Simulation summary

crystal & functional & d(Ir–C) at the transition state for the bond being cleaved [Å] & ν‡ (magnitude of the imaginary frequency, fixed slab) [cm⁻¹] & transition-state net Bader charge of the adsorbate [e] & ΔZPE‡ (forward) [eV] \\
\hline
reaction Ir(C2H4)(Cp)* → Ir(C2H4)* + (Cp)* on Ir(100) & rev-vdW-DF2 & 3.20 & 14 & -0.12 & -0.01 \\